DFT results

Q: What does r2SCAN meta-GGA give for the point defect Ga_C in 4H-carborundum (2b site, CN = 4 (Si), d_avg = 1.88 Å) (remark: this charge state isn't settled)?
A: The d_min(Ga–Si), q = +2 is 2.24 angstrom, the Ga dopant offset from the lattice site at q = +2 is 0.01 angstrom, the d_min(Ga–Si), q = +1 is 2.16 angstrom and the Ga dopant offset from the lattice site at q = +1 is 0.07 angstrom.

Q: What does HSE06 hybrid DFT give for Ga on Si's site in GeSi3 (P-4m2) (an ordered alloy, on the 2g site with 2 Si + 2 Ge neighbours at a mean 2.38 Å)?
A: The d_min(Ga–Si), q = 0 is 2.38 angstrom and the Ga dopant offset from the lattice site at q = 0 is 0.04 angstrom.